According to GGA-PBEsol, MnTe (Cmcm) (uniaxially strained by -1% along [010]) has a net spin moment of 0.0 Bohr magnetons per atom. According to LDA, Fe3CoPd3Ni5 (Pmm2) has a net spin moment of 1.2 Bohr magnetons per atom. At the PBE+D3(BJ) level, GaVTe4 (P2/m) (uniaxially strained by -0.5% along [001]) shows a net spin moment of 0.0 Bohr magnetons per atom. According to GGA-PBE, Co3Ni2Ag (P-3m1) has a net spin moment of 1.1 Bohr magnetons per atom. At the GGA-PBEsol level, NiFe (P4/nmm) (biaxially strained by +1% in the (110) plane) shows a net spin moment of 1.5 Bohr magnetons per atom. In experiments on unstrained Fe0.5Ni0.5 (alloy, Fm-3m), the saturation moment per atom is 1.56 μB (single crystal, 300 K, disordered, volume magnetization). According to GGA-PBEsol, MnSnTi2O6 (R3) (in the MnCoTi2O6 lattice) has a net spin moment of 0.5 Bohr magnetons per atom. According to GGA-PBE, YCr4Al8 (I4/mmm) has a net spin moment of 0.0 Bohr magnetons per atom. According to LDA, V2SSe2 (P-3m1) (pressurized to 1 GPa) has a net spin moment of 0.7 Bohr magnetons per atom. At the PBE+U level, Gd3ZnGe2 (Pnma) shows a net spin moment of 3.7 Bohr magnetons per atom. At the rev-vdW-DF2 level, Cr2PBr2I (Pmm2) (sheared by +4.5% between the [100] and [001] axes) shows a net spin moment of 1.0 Bohr magnetons per atom. At the PBE0 level, MnSe (R-3m) shows a net spin moment of 0.0 Bohr magnetons per atom. At the GGA-PBE level, MgMnTe2 (P-3m1) (remark: not the ground state) shows a net spin moment of 1.2 Bohr magnetons per atom. At the GGA-PBE level, Li2CoMn3O8 (R-3m) ([11-20] axis strained by +3%, remaining dimensions unchanged) shows a net spin moment of 0.6 Bohr magnetons per atom. At the LDA level, TiVO4 (P21/c) (-1.6% uniaxial strain along [100]) shows a net spin moment of 0.2 Bohr magnetons per atom. At the vdW-DF level, CuScPCl (R3m) (on the lattice of CuScAsCl) shows a net spin moment of 0.0 Bohr magnetons per atom. According to WC, TiYAl2O6 (P-3m1) (sheared by +4.5% between the [1-100] and [0001] axes) has a net spin moment of 0.1 Bohr magnetons per atom. According to LDA, CrMnTe2 (Pnnm) (-0.75% biaxial strain in the (001) plane) has a net spin moment of 0.0 Bohr magnetons per atom. At the r²SCAN level, Sr3Ti2RuO9 (P4/mmm) shows a net spin moment of 0.1 Bohr magnetons per atom. At the PBE+U level, CuMnHf2F11 (C2/m) shows a net spin moment of 0.3 Bohr magnetons per atom. At the PBE+D3(BJ) level, VSnS4 (P3m1) (biaxially strained by +0.5% in the (0001) plane) shows a net spin moment of 0.2 Bohr magnetons per atom. At the r²SCAN level, RuCoPdNi (Pmmm) shows a net spin moment of 1.4 Bohr magnetons per atom. At the GGA-PBE level, NiAuP3 (C2/m) shows a net spin moment of 0.0 Bohr magnetons per atom. According to GGA-PBEsol, La2CoVS6 (P4/mmm) (remark: doubtful) has a net spin moment of 0.2 Bohr magnetons per atom. According to PBE+U, LiGd2Si3 (P6/mmm) has a net spin moment of 2.4 Bohr magnetons per atom.